DFT results

At the r2SCAN meta-GGA level, ReK3Cl2F6 [#12] shows a magnitude of the spin contribution to the rhenium magnetic moment in the presence of SOC of 0.88 Bohr magnetons and a total spin magnetic moment with spin-orbit coupling of 1.93 μB per formula unit.
At the r2SCAN meta-GGA level, Pt3CoMn [#63] shows a magnitude of the spin contribution to the manganese magnetic moment in the presence of SOC of 3.88 Bohr magnetons and a magnitude of the spin contribution to the cobalt magnetic moment in the presence of SOC of 2.14 Bohr magnetons.
At the r2SCAN meta-GGA level, W4AlSe8 [#216] shows a magnitude of the spin contribution to the tungsten magnetic moment in the presence of SOC of 0.14 Bohr magnetons and a total spin magnetic moment with spin-orbit coupling of 0.89 μB per formula unit.
At the r2SCAN+U level, Pu3AgTl2O12 [#166] shows a magnitude of the spin contribution to the plutonium magnetic moment in the presence of SOC of 1.01 Bohr magnetons and a total spin magnetic moment with spin-orbit coupling of 0.97 μB per formula unit.